Computed values

Task: estimate the r²SCAN+U, with Sm³⁺ and U = 5 eV result for Cd2 O12 Pd1 Pt1 Sm4 [P$\bar{1}$] (U: 5, valence: 3).
Answer: E$_g$ (r2SCAN+U, 4f electrons included) 1.43 eV

Task: estimate the r²SCAN+U, with Tb³⁺ and U = 5 eV result for Cl2 Cs1 Tb1 Te1 [Pnma] (U: 5, valence: 3).
Answer: E$_g$ (r2SCAN+U, 4f electrons included) 1.99 eV